{"formula": "a-SiO2 (4.1 OH/nm²)", "case": "intact adsorbed NEt3, surface coverage 0.69 nm⁻²", "xc": "r2SCAN on r2SCAN+rVV10 geometries", "remark": "one small patch, and a learned potential made the glass; the surface is metastable, as it has a lower form; at best metastable, as a reacted form is lower", "shift of the vacuum level by the adsorbate (relative to the adsorbate-free surface) [eV]": -0.46}